Computed values

1. CaMg2CdTe3Se [Immm]: HSE (remark: doubtful: the cell and its end members may not have kept one structure) formation energy referenced to the I4/mmm phases of CaMg2CdSe4 and CaMg2CdTe4 9.726 meV/atom
2. CaMg2CdTe2Se2 [I4/mmm]: r²SCAN (remark: doubtful: the cell and its end members may not have kept one structure) formation energy referenced to the I4/mmm phases of CaMg2CdSe4 and CaMg2CdTe4 26.76 meV/atom
3. CdMg2CaTeSe3 [Immm]: rMS-RPBEl (remark: doubtful: the cell and its end members may not have kept one structure) formation energy referenced to the I4/mmm phases of CaMg2CdSe4 and CaMg2CdTe4 32.93 meV/atom